DFT results

## V3AlO9 in C2/c, monoclinic, manganese on the vanadium site, reduced coordinates (0, 0.49, 0.25), position 4e
r2SCAN with HSE06 band edges results
remark: further charges may be stable
zero phonon line (electron capture at charge +1): 2.56 eV
relaxation energy (electron capture at charge +1): 0.64 eV
mean phonon energy (electron capture at charge +1): 97 meV
emission peak if radiative (electron capture at charge +1): 1.92 eV
emission width at 300 K (electron capture at charge +1): 0.60 eV